Relaxed structures from a DFT study of Bi on Y's site in YAl3N4 (Cm)

They can include metastable forms and reference structures, such as a clean host or a free molecule. Learned potentials proposed many of the starting structures, and made any amorphous part.

A periodic cell (Al54BiN72Y17, charge -1, atomic moments summing to 0.7 μB), relaxed in r2SCAN:
144
Lattice="-6.4205 -3.2708 -10.0826 -5.9223 -11.4476 0.0128 -11.8446 6.5415 0.0256" pbc="T T T"
Y -12.33 -8.229 -10.067
Y -12.362 -4.925 -10.054
Y -12.364 -1.634 -10.05
Y -18.226 -9.812 -10.04
Y -18.226 -6.515 -10.036
Y -18.256 -3.209 -10.046
Y -18.256 0.171 -10.041
N -12.192 -9.9 -8.766
N -18.076 -8.166 -8.705
N -12.188 -6.575 -8.726
N -18.091 -4.862 -8.71
N -12.19 -3.281 -8.717
N -18.112 -1.545 -8.737
N -12.173 0 -8.704
N -12.153 -13.182 -8.619
N -15.436 -9.818 -8.6
N -21.276 -8.176 -8.56
N -9.528 -8.19 -8.613
N -15.437 -6.531 -8.6
N -21.346 -4.926 -8.58
N -9.524 -4.911 -8.609
N -15.441 -3.245 -8.593
N -9.517 -1.642 -8.608
N -15.421 0.026 -8.588
N -18.071 1.73 -8.584
Al -10.496 -9.849 -8.009
Al -16.381 -8.176 -7.964
Al -10.484 -6.552 -7.988
Al -16.393 -4.883 -7.963
Al -10.484 -3.275 -7.984
Al -16.416 -1.591 -7.98
Al -10.468 -0.007 -7.972
Al -22.295 -6.591 -7.94
Al -16.367 1.687 -7.936
Al -13.654 -9.85 -7.633
Al -19.548 -8.169 -7.591
Al -13.671 -6.553 -7.62
Al -19.578 -4.894 -7.608
Al -7.749 -4.869 -7.6
Al -13.671 -3.265 -7.605
Al -7.742 -1.68 -7.602
Al -19.585 -1.606 -7.615
Al -13.66 0.015 -7.605
N -13.543 -8.2 -6.659
N -13.543 -11.47 -6.627
N -19.434 -6.526 -6.621
N -7.628 -6.525 -6.633
N -13.558 -4.915 -6.63
N -19.454 -3.251 -6.638
N -7.657 -3.275 -6.568
N -13.538 -1.627 -6.626
N -13.519 1.644 -6.613
N -11.067 -9.821 -6.141
N -16.954 -8.169 -6.092
N -11.052 -6.544 -6.118
N -16.954 -4.891 -6.094
N -11.061 -3.272 -6.115
N -5.112 -1.654 -6.092
N -16.978 -1.621 -6.109
N -11.031 0.001 -6.1
N -16.939 1.642 -6.045
Al -11.927 -11.466 -5.592
Al -11.94 -8.184 -5.62
Al -17.839 -6.528 -5.579
Al -6.011 -6.527 -5.606
Al -11.942 -4.909 -5.605
Al -17.856 -3.258 -5.592
Al -6.017 -3.278 -5.582
Al -11.932 -1.63 -5.593
Al -11.914 1.64 -5.584
Y -9.137 -9.786 -5.079
Y -15.017 -8.195 -5.023
Y -20.948 -6.567 -5.021
Y -9.123 -6.538 -5.026
Y -15.034 -4.9 -4.989
Y -9.153 -3.269 -4.989
Y -15.049 -1.612 -5.029
Y -9.1 -0.006 -5.016
Y -15.008 1.644 -4.987
N -9.034 -11.435 -3.767
N -8.993 -8.182 -3.686
N -14.889 -6.568 -3.683
N -8.984 -4.918 -3.664
N -14.882 -3.231 -3.684
N -8.974 -1.63 -3.656
N -14.895 -0.001 -3.653
N -8.978 1.631 -3.669
N -12.242 -8.175 -3.586
N -6.316 -6.549 -3.561
N -12.236 -4.902 -3.562
N -18.165 -3.273 -3.55
N -6.328 -3.284 -3.559
N -12.217 -1.626 -3.554
N -6.318 -0.002 -3.57
N -14.905 3.279 -3.639
N -18.168 -6.526 -3.543
N -12.232 1.644 -3.547
Al -7.347 -11.436 -2.994
Al -7.289 -8.182 -2.938
Al -13.192 -6.548 -2.929
Al -7.278 -4.913 -2.934
Al -13.187 -3.254 -2.924
Al -7.262 -1.632 -2.929
Al -13.19 0.001 -2.917
Al -7.264 1.628 -2.937
Al -13.2 3.282 -2.903
Al -10.489 -8.165 -2.591
Al -16.369 -6.549 -2.554
Al -10.472 -4.907 -2.566
Al -16.366 -3.255 -2.554
Al -4.57 -3.287 -2.59
Al -10.46 -1.626 -2.558
Al -4.507 0.002 -2.56
Al -10.459 1.644 -2.558
Al -16.385 -0.008 -2.547
N -16.056 -4.903 -1.681
N -10.421 -9.772 -1.596
N -10.343 -6.537 -1.593
N -4.422 -4.914 -1.599
N -10.338 -3.271 -1.587
N -4.495 -1.669 -1.609
N -16.245 -1.63 -1.561
N -10.347 0.003 -1.577
N -10.331 3.27 -1.575
N -2.24 0.003 -1.232
N -7.864 -8.177 -1.076
N -13.718 -6.562 -1.054
N -7.84 -4.905 -1.066
N -13.716 -3.248 -1.051
N -7.857 -1.631 -1.064
N -13.757 0.007 -1.053
N -7.852 1.633 -1.071
N -13.778 3.272 -1.044
Al -8.794 -9.789 -0.581
Al -8.723 -6.546 -0.563
Al -8.726 -3.273 -0.56
Al -2.87 -1.655 -0.592
Al -8.736 0.005 -0.554
Al -8.72 3.276 -0.552
Al -14.584 -4.904 -0.531
Al -14.634 -1.631 -0.537
Al -14.649 1.64 -0.545
Bi -17.855 -4.909 -0.226
Y -5.92 -8.344 0.011

A periodic cell (Al54BiN72Y17, charge +1, atomic moments summing to 0.7 μB), relaxed in r2SCAN with forces of up to 0.14 eV/Å left:
144
Lattice="-6.4205 -3.2708 -10.0826 -5.9223 -11.4476 0.0128 -11.8446 6.5415 0.0256" pbc="T T T"
Y -12.335 -8.189 -10.069
Y -18.235 -6.525 -10.051
Y -12.354 -4.91 -10.068
Y -18.256 -3.258 -10.053
Y -18.254 0.023 -10.051
Y -18.238 -9.813 -10.049
N -12.173 -13.148 -8.694
N -12.186 -9.841 -8.737
N -18.097 -8.169 -8.707
N -12.189 -6.55 -8.726
N -18.107 -4.891 -8.703
N -12.193 -3.274 -8.727
N -18.108 -1.609 -8.714
N -12.184 -0.004 -8.719
N -18.094 1.694 -8.671
N -15.44 -9.814 -8.604
N -21.322 -8.176 -8.572
N -9.523 -8.181 -8.613
N -15.441 -6.537 -8.606
N -21.365 -4.918 -8.583
N -9.517 -4.906 -8.621
N -15.443 -3.262 -8.603
N -9.515 -1.639 -8.622
N -15.441 0.014 -8.6
Al -10.483 -9.82 -7.989
Al -16.393 -8.173 -7.97
Al -10.489 -6.549 -7.985
Al -16.399 -4.899 -7.971
Al -10.496 -3.271 -7.985
Al -16.4 -1.627 -7.973
Al -10.482 0.004 -7.981
Al -16.349 1.656 -7.951
Al -22.275 -6.563 -7.943
Al -13.672 -9.823 -7.626
Al -19.561 -8.174 -7.585
Al -13.675 -6.548 -7.621
Al -19.587 -4.901 -7.597
Al -7.782 -4.888 -7.611
Al -13.675 -3.272 -7.615
Al -7.78 -1.656 -7.614
Al -19.596 -1.627 -7.608
Al -13.663 0.002 -7.609
N -7.617 -6.524 -6.658
N -13.541 -11.468 -6.65
N -13.547 -8.189 -6.64
N -19.467 -6.534 -6.606
N -13.551 -4.913 -6.635
N -19.469 -3.259 -6.616
N -7.641 -3.272 -6.627
N -13.548 -1.635 -6.632
N -13.541 1.635 -6.622
N -11.053 -9.816 -6.125
N -16.967 -8.172 -6.098
N -11.044 -6.543 -6.117
N -16.967 -4.899 -6.099
N -11.054 -3.272 -6.121
N -16.966 -1.63 -6.103
N -5.12 -1.641 -6.136
N -11.042 0.001 -6.113
N -16.957 1.64 -6.104
Al -11.933 -11.452 -5.612
Al -11.935 -8.178 -5.609
Al -17.85 -6.535 -5.589
Al -11.94 -4.909 -5.605
Al -17.853 -3.264 -5.596
Al -6.016 -3.272 -5.611
Al -11.936 -1.634 -5.601
Al -17.851 0.005 -5.593
Al -11.927 1.636 -5.593
Y -9.133 -9.813 -5.036
Y -15.035 -8.167 -5.019
Y -9.113 -6.546 -5.033
Y -15.035 -4.902 -5.015
Y -9.139 -3.27 -5.015
Y -15.034 -1.637 -5.014
Y -9.112 0.005 -5.035
Y -15.032 1.635 -5.001
Y -15.047 4.904 -5.009
N -8.988 -11.444 -3.678
N -8.982 -8.182 -3.684
N -14.906 -6.536 -3.657
N -8.983 -4.915 -3.683
N -14.904 -3.271 -3.654
N -8.987 -1.625 -3.684
N -14.903 -0.005 -3.662
N -8.988 1.642 -3.686
N -14.901 3.274 -3.657
N -12.239 -8.176 -3.567
N -6.312 -6.543 -3.575
N -12.237 -4.907 -3.561
N -6.315 -3.27 -3.576
N -12.236 -1.635 -3.56
N -6.317 0.001 -3.583
N -12.237 1.639 -3.553
N -18.153 -6.534 -3.531
N -18.152 -3.275 -3.535
Al -19.124 -4.903 -2.956
Al -7.28 -8.173 -2.943
Al -13.193 -6.539 -2.926
Al -7.279 -4.907 -2.944
Al -13.19 -3.27 -2.924
Al -7.282 -1.633 -2.947
Al -13.195 -0.002 -2.925
Al -7.282 1.639 -2.947
Al -13.198 3.267 -2.92
Al -10.474 -8.173 -2.583
Al -16.39 -6.57 -2.569
Al -10.468 -4.911 -2.576
Al -4.552 -3.274 -2.591
Al -16.39 -3.237 -2.57
Al -10.469 -1.633 -2.574
Al -16.389 0.002 -2.56
Al -4.559 0.003 -2.591
Al -10.467 1.633 -2.572
N -10.361 -9.808 -1.589
N -10.338 -6.544 -1.592
N -16.199 -4.903 -1.579
N -4.42 -4.905 -1.601
N -10.341 -3.273 -1.598
N -16.266 -1.631 -1.564
N -4.439 -1.636 -1.603
N -10.349 0 -1.588
N -10.347 3.27 -1.579
N -7.839 -8.178 -1.07
N -13.75 -6.541 -1.051
N -7.838 -4.904 -1.077
N -7.849 -1.632 -1.081
N -13.763 -0.001 -1.056
N -1.999 0.002 -1.118
N -7.851 1.638 -1.081
N -13.748 -3.267 -1.049
N -13.761 3.273 -1.048
Al -8.77 -9.773 -0.553
Al -8.726 -6.536 -0.563
Al -8.729 -3.27 -0.569
Al -2.848 -1.671 -0.564
Al -8.735 0.002 -0.566
Al -8.724 3.273 -0.56
Al -14.596 -4.903 -0.507
Al -14.644 -1.634 -0.541
Al -14.652 1.631 -0.544
Y -5.915 -8.204 0.013
Bi -17.791 -4.913 -0.011
Y -5.933 1.634 0.013

A periodic cell (Al27BiN36Y8, charge +2), relaxed in HSE06 with forces of up to 0.11 eV/Å left:
72
Lattice="0 -9.8123 0 9.1326 0 5.0285 -8.6343 -4.9061 5.0669" pbc="T T T"
N 0.148 -8.273 1.304
N 0.155 -4.908 1.32
N 0.147 -1.537 1.303
Al 1.916 -8.195 2.087
Al 1.863 -4.905 2.079
Al 1.916 -1.615 2.087
Al -1.34 -4.907 2.425
Al -1.382 -8.199 2.457
Al -1.383 -1.613 2.455
N -1.225 -9.813 3.431
N 4.726 -8.188 3.448
N -1.199 -6.561 3.396
N 4.709 -4.907 3.424
N -1.198 -3.252 3.393
N 4.725 -1.628 3.445
N 1.298 -8.18 3.913
N 1.293 -4.905 3.939
N 1.299 -1.63 3.915
N -4.634 -9.809 3.965
N -4.633 -6.526 3.985
N -4.631 -3.281 3.984
Al 0.4 -9.812 4.449
Al 0.415 -6.543 4.426
Al 0.416 -3.266 4.425
Al -5.517 -11.445 4.479
Al -5.519 -8.175 4.479
Al 6.306 -8.113 4.484
Al -5.477 -4.904 4.544
Al 6.318 -4.904 4.454
Al 6.304 -1.695 4.482
Y 3.208 -8.16 5.048
Y -2.683 -6.537 5.045
Y 3.212 -4.906 5.037
Y -2.681 -3.276 5.044
Y 3.211 -1.648 5.05
Y -8.622 -11.448 5.06
Y -2.712 -9.814 5.06
Y -8.621 -8.178 5.063
N -2.567 -11.462 6.387
N 3.344 -9.81 6.368
N -2.566 -8.166 6.387
N 3.333 -6.52 6.413
N -2.539 -4.906 6.418
N 3.332 -3.29 6.413
N -5.829 -11.459 6.519
N 0.103 -9.811 6.495
N -5.83 -8.162 6.52
N 6.021 -8.173 6.486
N 0.114 -6.542 6.504
N -5.783 -4.905 6.535
N 6.018 -4.904 6.494
N 0.114 -3.268 6.504
N 6.02 -1.634 6.483
Al -0.863 -11.439 7.13
Al 5.041 -9.809 7.125
Al -0.863 -8.184 7.13
Al 5.051 -6.521 7.137
Al -0.818 -4.905 7.07
Al 5.05 -3.287 7.138
Al 1.846 -13.032 7.483
Al -4.037 -11.453 7.506
Al 1.87 -9.813 7.484
Al -4.038 -8.175 7.506
Al 1.848 -6.594 7.482
Al -4.025 -4.906 7.517
N 1.986 -11.44 8.491
N 1.985 -8.186 8.491
N 1.938 -4.907 8.577
N -1.407 -11.44 9.013
N -1.406 -8.18 9.013
N -1.355 -4.904 9.024
Bi 0.466 -4.903 10.072

A periodic cell (Al27BiN36Y8, charge +1, net moment 1 μB), relaxed in HSE06:
72
Lattice="0 -9.8123 0 9.1326 0 5.0285 -8.6343 -4.9061 5.0669" pbc="T T T"
N 0.149 -8.249 1.345
N 0.142 -4.907 1.302
N 0.151 -1.567 1.349
Al 1.892 -8.197 2.088
Al 1.846 -4.906 2.066
Al 1.894 -1.614 2.09
Al -1.341 -4.908 2.423
Al -1.371 -8.198 2.456
Al -1.37 -1.617 2.455
N -1.236 -9.814 3.447
N 4.69 -8.176 3.428
N -1.208 -6.553 3.401
N 4.701 -4.908 3.419
N -1.205 -3.262 3.401
N 4.69 -1.64 3.427
N 1.286 -8.181 3.936
N 1.284 -4.904 3.934
N 1.287 -1.629 3.939
N -4.642 -9.809 3.963
N -4.627 -6.539 3.972
N -4.625 -3.267 3.971
Al 0.402 -6.541 4.437
Al 6.315 -4.903 4.449
Al 0.403 -3.268 4.437
Al -5.525 -11.446 4.472
Al 0.389 -9.811 4.462
Al -5.526 -8.174 4.473
Al 6.284 -8.136 4.46
Al -5.481 -4.903 4.514
Al 6.284 -1.671 4.459
Y 3.203 -11.447 5.044
Y 3.201 -8.173 5.042
Y -2.69 -6.546 5.036
Y 3.208 -4.904 5.028
Y -2.689 -3.266 5.036
Y -2.723 -9.812 5.063
N -2.573 -11.457 6.392
N 3.343 -9.81 6.378
N -2.573 -8.168 6.391
N 3.343 -6.532 6.385
N -2.572 -4.907 6.381
N 3.344 -3.278 6.386
N -5.837 -11.454 6.512
N 0.094 -9.81 6.507
N -5.836 -8.168 6.513
N 6.017 -8.174 6.486
N 0.101 -6.536 6.505
N -5.792 -4.905 6.528
N 6.016 -4.904 6.49
N 0.101 -3.273 6.507
N 6.017 -1.633 6.484
Al -0.869 -11.444 7.135
Al 5.045 -9.809 7.122
Al -0.869 -8.177 7.134
Al 5.052 -6.53 7.125
Al -0.864 -4.904 7.087
Al 5.053 -3.277 7.125
Al -4.056 -11.45 7.498
Al 1.865 -9.813 7.491
Al -4.055 -8.178 7.499
Al 1.864 -6.57 7.479
Al -4.039 -4.907 7.507
Al 1.863 -3.243 7.48
N 1.984 -11.447 8.483
N 1.983 -8.179 8.483
N 2.037 -4.905 8.486
N -1.423 -11.445 9.012
N -1.422 -8.173 9.012
N -1.501 -4.902 8.973
Bi 0.454 -4.909 10.039
Y 0.502 -11.472 10.089
Y 0.502 -8.153 10.09

A periodic cell (Al27BiN36Y8), relaxed in HSE06:
72
Lattice="0 -9.8123 0 9.1326 0 5.0285 -8.6343 -4.9061 5.0669" pbc="T T T"
N 0.136 -4.91 1.293
N 0.165 -8.213 1.384
N 0.169 -1.614 1.396
Al 1.889 -8.197 2.095
Al 1.838 -4.906 2.06
Al 1.893 -1.618 2.1
Al -1.335 -4.909 2.428
Al -1.35 -8.193 2.459
Al -1.349 -1.626 2.462
N 4.659 -8.155 3.413
N -1.209 -6.545 3.415
N 4.703 -4.908 3.419
N -1.208 -3.275 3.418
N 4.659 -1.659 3.414
N -1.233 -9.815 3.458
N 1.283 -4.904 3.933
N -4.637 -9.809 3.965
N 1.283 -8.181 3.961
N -4.621 -6.551 3.962
N -4.62 -3.254 3.961
N 1.284 -1.629 3.967
Al 6.269 -8.156 4.435
Al 6.319 -4.903 4.448
Al 6.27 -1.648 4.436
Al -5.525 -11.444 4.468
Al 0.388 -9.811 4.476
Al -5.525 -8.174 4.469
Al 0.398 -6.54 4.452
Al -5.486 -4.903 4.487
Al 0.398 -3.27 4.453
Y -2.699 -13.067 5.032
Y 3.202 -11.436 5.045
Y 3.2 -8.183 5.042
Y -2.697 -6.555 5.029
Y 3.211 -4.904 5.026
Y -2.722 -9.811 5.067
Y -8.63 -8.136 5.066
N -2.592 -4.906 6.341
N -2.571 -11.451 6.399
N 3.353 -9.809 6.392
N -2.571 -8.171 6.398
N 3.36 -6.542 6.363
N 3.362 -3.266 6.365
N -5.833 -11.447 6.506
N 0.095 -9.809 6.519
N -5.83 -8.178 6.507
N 6.024 -8.175 6.49
N 0.096 -6.531 6.51
N -5.786 -4.906 6.531
N 6.021 -4.904 6.492
N 0.097 -3.276 6.512
N 6.026 -1.631 6.489
Al -0.866 -11.449 7.142
Al 5.059 -9.809 7.123
Al -0.867 -8.17 7.142
Al 5.059 -6.538 7.117
Al -0.901 -4.903 7.108
Al 5.06 -3.269 7.118
Al -4.065 -11.442 7.493
Al 1.869 -9.811 7.499
Al -4.063 -8.185 7.494
Al 1.886 -6.543 7.483
Al -4.02 -4.907 7.515
Al 1.887 -3.267 7.483
N 2.104 -4.903 8.431
N 1.989 -11.451 8.478
N 1.989 -8.172 8.479
N -1.624 -14.713 8.92
N -1.428 -11.449 9.014
N -1.429 -8.167 9.014
Bi 0.445 -4.917 10.035
Y 0.503 -11.492 10.092

A periodic cell (Al27BiN36Y8, charge -1, net moment 1 μB), relaxed in HSE06:
72
Lattice="0 -9.8123 0 9.1326 0 5.0285 -8.6343 -4.9061 5.0669" pbc="T T T"
Y 0.006 -6.661 0.008
Y 0.006 -3.151 0.006
N 0.127 -4.906 1.256
N 0.186 -8.261 1.43
N 0.187 -1.55 1.428
Al 1.818 -4.904 2.038
Al 1.888 -8.225 2.101
Al 1.889 -1.585 2.1
Al -1.321 -4.909 2.407
Al -1.323 -8.214 2.458
Al -1.322 -1.6 2.457
N 4.642 -8.138 3.417
N -1.2 -6.544 3.403
N 4.692 -4.908 3.423
N -1.198 -3.273 3.401
N 4.642 -1.676 3.418
N -1.248 -9.814 3.501
N 1.283 -4.904 3.922
N -4.608 -13.057 3.964
N 1.287 -11.435 3.991
N -4.635 -9.809 3.971
N 1.288 -8.186 3.992
N -4.609 -6.562 3.965
Al 6.266 -8.149 4.429
Al 0.402 -6.542 4.445
Al 0.402 -3.266 4.444
Al 6.267 -1.658 4.428
Al -5.525 -11.444 4.475
Al 0.384 -9.81 4.497
Al -5.527 -8.177 4.475
Al -5.466 -4.904 4.51
Al 6.321 -4.904 4.452
Y -2.684 -13.052 5.014
Y -2.685 -6.568 5.015
Y 3.205 -4.905 5.032
Y 3.202 -11.436 5.054
Y -2.734 -9.814 5.091
Y 3.203 -8.187 5.054
N -2.605 -4.905 6.295
N -2.573 -11.458 6.412
N 3.357 -9.812 6.405
N -2.574 -8.167 6.412
N 3.361 -6.547 6.366
N 3.364 -3.264 6.367
N -5.835 -11.445 6.502
N 0.092 -9.81 6.537
N -5.834 -8.176 6.503
N 6.027 -8.18 6.495
N 0.088 -6.527 6.5
N -5.743 -4.904 6.549
N 6.015 -4.905 6.495
N 0.09 -3.28 6.502
N 6.03 -1.629 6.492
Al 5.066 -9.811 7.129
Al 5.06 -6.543 7.119
Al -0.927 -4.904 7.082
Al 5.063 -3.266 7.118
Al -0.868 -11.452 7.158
Al -0.869 -8.168 7.158
Al -4.079 -11.441 7.496
Al 1.871 -9.814 7.518
Al -4.078 -8.186 7.497
Al 1.885 -6.545 7.506
Al -3.977 -4.907 7.538
Al 1.887 -3.268 7.504
N 2.182 -4.906 8.4
N 1.999 -11.449 8.483
N 1.999 -8.179 8.482
N -1.757 -14.714 8.85
N -1.439 -11.442 9.02
N -1.441 -8.178 9.02
Bi 0.396 -4.909 9.837

A periodic cell (Al27BiN36Y8, charge -2), relaxed in HSE06 with forces of up to 0.15 eV/Å left:
72
Lattice="0 -9.8123 0 9.1326 0 5.0285 -8.6343 -4.9061 5.0669" pbc="T T T"
Y 0.018 -6.757 0.027
N 0.126 -4.923 1.226
N 0.232 -1.505 1.426
N 0.26 -8.237 1.506
Al 1.81 -4.92 2.015
Al 1.939 -8.239 2.129
Al 1.922 -1.56 2.101
Al -1.3 -4.921 2.392
Al -1.273 -1.589 2.448
Al -1.268 -8.224 2.461
N 4.622 -8.105 3.442
N -1.194 -6.545 3.408
N 4.695 -4.922 3.424
N -1.169 -3.273 3.379
N 4.632 -1.734 3.432
N -1.23 -9.821 3.52
N 1.291 -4.915 3.911
N 1.301 -11.444 4.005
N -4.615 -9.813 3.975
N 1.319 -8.196 4.046
N -4.621 -6.562 3.973
N -4.601 -3.248 3.961
Al 6.282 -8.149 4.424
Al 0.41 -6.558 4.441
Al 6.331 -4.925 4.448
Al 0.418 -3.275 4.435
Al 6.285 -1.693 4.406
Al -5.515 -11.447 4.483
Al 0.406 -9.816 4.514
Al -5.523 -8.186 4.481
Al -5.465 -4.9 4.57
Y -2.691 -6.6 4.996
Y 3.207 -4.915 5.028
Y -2.669 -3.236 4.981
Y 3.211 -11.445 5.067
Y -2.72 -9.827 5.101
Y 3.223 -8.182 5.1
Y -8.625 -8.026 5.07
N -2.596 -4.913 6.217
N -2.559 -11.478 6.415
N 3.376 -9.829 6.425
N -2.568 -8.182 6.417
N 3.345 -6.525 6.403
N 3.366 -3.282 6.378
N -5.801 -11.438 6.493
N 0.102 -9.827 6.548
N -5.829 -8.188 6.495
N 6.037 -8.182 6.503
N 0.084 -6.539 6.477
N 6.018 -4.914 6.501
N 0.101 -3.298 6.497
N 6.054 -1.637 6.492
N -5.678 -4.907 6.583
Al -0.936 -4.927 7.034
Al 5.091 -9.819 7.133
Al 5.057 -6.54 7.132
Al 5.071 -3.275 7.119
Al -0.859 -11.469 7.172
Al -0.862 -8.181 7.164
Al -4.073 -11.444 7.496
Al 1.88 -9.828 7.535
Al -4.083 -8.21 7.496
Al 1.896 -3.278 7.529
Al 1.858 -6.535 7.552
Al -3.828 -4.914 7.618
N 2.013 -11.458 8.492
N 2.01 -8.194 8.486
N 2.173 -4.894 8.458
N -1.963 -4.912 8.715
N -1.436 -11.446 9.02
N -1.442 -8.219 9.013
Bi 0.29 -4.998 9.718

A periodic cell (Al27BiN36Y8, charge -4), relaxed in HSE06 with forces of up to 0.22 eV/Å left:
72
Lattice="0 -9.8123 0 9.1326 0 5.0285 -8.6343 -4.9061 5.0669" pbc="T T T"
N 0.096 -4.897 1.229
N 0.302 -8.113 1.474
N 0.303 -1.695 1.483
Al 1.811 -4.893 1.972
Al 1.971 -8.198 2.097
Al 1.971 -1.591 2.1
Al -1.291 -4.899 2.446
Al -1.214 -8.17 2.454
Al -1.216 -1.632 2.453
Al 4.828 -9.805 2.753
N 4.65 -7.914 3.296
N 4.649 -1.882 3.304
N 4.715 -4.897 3.387
N -1.09 -9.808 3.453
N -1.182 -6.51 3.502
N -1.186 -3.289 3.501
N -4.647 -9.8 3.905
N 1.339 -4.893 3.877
N 1.422 -11.42 4.021
N 1.415 -8.176 4.018
N -4.65 -6.495 4.023
N -4.647 -3.291 4.024
Al -5.518 -11.413 4.445
Al -5.518 -8.188 4.445
Al 0.475 -6.562 4.42
Al 6.338 -4.893 4.406
Al 0.474 -3.225 4.415
Al 0.503 -9.801 4.488
Al 6.203 -8.021 4.49
Al 6.201 -1.77 4.499
Al -5.615 -4.894 4.619
N 5.575 -9.8 4.652
Y -2.705 -9.801 4.876
Y 3.355 -8.198 5.043
Y 3.246 -4.897 5
Y 3.357 -1.599 5.049
Y -2.707 -6.488 5.103
Y -2.703 -3.301 5.108
N -2.528 -11.38 6.291
N -2.527 -8.22 6.289
N -5.795 -11.377 6.429
N 3.344 -9.802 6.437
N -5.791 -8.224 6.429
N 0.201 -6.576 6.386
N 3.38 -6.514 6.389
N 3.376 -3.285 6.396
N 0.195 -3.215 6.38
N 0.14 -9.8 6.526
N -2.433 -4.898 6.527
N 6.027 -4.898 6.531
N -5.665 -4.895 6.613
N 6.087 -1.778 6.647
N 6.092 -8.02 6.657
Al 5.201 -9.801 6.799
Al -0.638 -4.895 6.95
Al -0.847 -11.412 7.103
Al -0.847 -8.187 7.103
Al 5.068 -6.493 7.199
Al 5.067 -3.304 7.2
Al -4.064 -11.324 7.374
Al -4.063 -8.282 7.375
Al 1.887 -9.804 7.524
Al 1.893 -6.525 7.51
Al 1.887 -3.273 7.511
N 1.992 -11.456 8.474
N 1.994 -8.152 8.474
N 1.943 -4.899 8.544
N -1.445 -11.375 8.957
N -1.447 -8.22 8.957
Bi -0.284 -4.892 9.569
Y 0.489 -11.601 10.088
Y 0.49 -8.003 10.087

A periodic cell (Al27BiN36Y8, charge -3, net moment 1 μB), relaxed in HSE06 with forces of up to 0.16 eV/Å left:
72
Lattice="0 -9.8123 0 9.1326 0 5.0285 -8.6343 -4.9061 5.0669" pbc="T T T"
N 0.094 -4.894 1.244
N 0.249 -8.198 1.424
N 0.241 -1.584 1.412
Al 1.81 -4.893 1.984
Al 1.94 -8.22 2.075
Al 1.936 -1.564 2.07
Al -1.308 -4.898 2.445
Al -1.24 -8.167 2.472
Al -1.244 -1.629 2.468
Al 4.885 -9.804 2.797
N 4.65 -7.93 3.324
N 4.649 -1.867 3.329
N 4.705 -4.898 3.378
N -1.123 -9.806 3.461
N -1.188 -6.511 3.504
N -1.187 -3.282 3.498
N -4.661 -9.8 3.916
N 1.337 -4.894 3.888
N 1.385 -8.176 3.984
N -4.641 -6.5 4.023
N -4.636 -3.287 4.024
N 1.383 -1.612 3.981
Al -5.519 -11.414 4.449
Al -5.521 -8.187 4.448
Al 0.47 -6.557 4.417
Al 6.328 -4.896 4.403
Al 0.47 -3.234 4.415
Al 0.474 -9.8 4.481
Al 6.209 -8.01 4.518
Al 6.208 -1.781 4.518
N 5.713 -9.801 4.637
Al -5.587 -4.894 4.608
Y -2.726 -9.803 4.898
Y 3.316 -8.184 5.036
Y 3.249 -4.897 5.007
Y 3.314 -1.614 5.037
Y -2.708 -6.479 5.121
Y -2.701 -3.315 5.123
N -2.536 -11.397 6.301
N -2.538 -8.21 6.301
N -5.826 -11.395 6.438
N 3.355 -9.805 6.412
N -5.828 -8.202 6.437
N 0.211 -6.577 6.397
N 3.386 -6.518 6.387
N 3.384 -3.279 6.392
N 0.207 -3.22 6.398
N 0.14 -9.803 6.519
N 6.027 -4.897 6.528
N 6.094 -8.02 6.646
N -5.685 -4.894 6.586
N -2.381 -4.9 6.575
N 6.092 -1.776 6.637
Al 5.21 -9.802 6.783
Al -0.588 -4.902 6.907
Al -0.851 -11.409 7.11
Al -0.851 -8.195 7.108
Al 5.073 -6.494 7.197
Al 5.073 -3.3 7.198
Al -4.079 -11.342 7.386
Al -4.08 -8.265 7.387
Al 1.904 -9.805 7.518
Al 1.91 -6.539 7.509
Al 1.908 -3.259 7.511
N 1.992 -11.452 8.475
N 1.992 -8.158 8.474
N 1.976 -4.898 8.52
N -1.44 -11.379 8.964
N -1.443 -8.223 8.962
Bi -0.117 -4.891 9.598
Y 0.49 -11.589 10.088
Y 0.487 -8.02 10.081

A periodic cell (Al27BiN36Y8, charge -2, net moment 2 μB), relaxed in HSE06:
72
Lattice="0 -9.8123 0 9.1326 0 5.0285 -8.6343 -4.9061 5.0669" pbc="T T T"
N 0.142 -4.913 1.238
N 0.29 -8.237 1.428
N 0.286 -1.591 1.427
Al 1.834 -4.913 2.02
Al 1.976 -8.239 2.108
Al 1.973 -1.587 2.106
Al -1.272 -8.237 2.41
Al -1.303 -4.916 2.394
Al -1.272 -1.594 2.412
N 4.607 -8.084 3.437
N -1.177 -6.561 3.375
N 4.711 -4.917 3.425
N -1.176 -3.271 3.376
N 4.607 -1.751 3.438
N -1.21 -9.821 3.476
N 6.61 -0.007 3.656
N 1.296 -4.913 3.909
N 1.312 -11.444 4
N -4.609 -9.818 3.965
N 1.315 -8.193 4
N -4.605 -6.569 3.976
N -4.604 -3.255 3.977
Al 6.246 -8.138 4.438
Al 0.415 -6.557 4.433
Al 6.334 -4.912 4.446
Al 0.415 -3.27 4.432
Al 6.244 -1.689 4.439
Al -5.508 -11.449 4.478
Al 0.415 -9.818 4.485
Al -5.509 -8.189 4.478
Al -5.48 -4.914 4.582
Bi 8.765 -9.812 4.874
Y -2.668 -6.591 4.988
Y 3.213 -4.913 5.022
Y -2.667 -3.243 4.991
Y -8.614 -11.582 5.063
Y 3.204 -11.464 5.092
Y -2.701 -9.823 5.07
Y 3.206 -8.178 5.092
Y -8.613 -8.056 5.062
N -2.572 -4.919 6.224
N -2.558 -11.462 6.401
N 3.368 -9.822 6.416
N -2.56 -8.185 6.401
N 3.339 -6.519 6.4
N 3.34 -3.31 6.403
N -5.794 -11.432 6.489
N 0.107 -9.821 6.536
N -5.795 -8.206 6.489
N 6.012 -8.169 6.501
N 0.094 -6.544 6.493
N 6.019 -4.914 6.498
N 0.095 -3.287 6.49
N 6.014 -1.659 6.499
N -5.66 -4.914 6.591
Al 5.081 -9.819 7.124
Al 5.049 -6.538 7.136
Al -0.916 -4.915 7.087
Al 5.05 -3.289 7.136
Al -0.857 -11.465 7.152
Al -0.859 -8.177 7.152
Al -4.065 -11.43 7.487
Al 1.88 -9.823 7.525
Al -4.067 -8.216 7.487
Al 1.873 -6.514 7.558
Al -3.808 -4.918 7.629
Al 1.873 -3.321 7.561
N 2.014 -11.457 8.484
N 2.013 -8.188 8.483
N 2.132 -4.919 8.541
N -1.434 -11.444 9.013
N -1.434 -8.191 9.013
